| Compound | Symmetry | Functional | Enthalpy of formation [eV atom⁻¹] |
|---|---|---|---|
| trigonal ZrSnPt3Se10 | P3m1 | HSE06+D3(BJ) | -0.68 |
| VNiGe | P4/nmm | RPA@r²SCAN | -0.31 |